We ran HSE06 on a Sn_Hf-Mg_Hf pair in monoclinic HfO2 (remark: the host may rearrange around Mg_Hf–Sn_Hf(+1); a lower state of Mg_Hf–Sn_Hf(+1) may be missing; the host may rearrange around Mg_Hf(+1)) and found that its binding energy (positive if they attract) (Mg_Hf(+1) + Sn_Hf(0) → Mg_Hf–Sn_Hf(+1)) is 0.31 eV.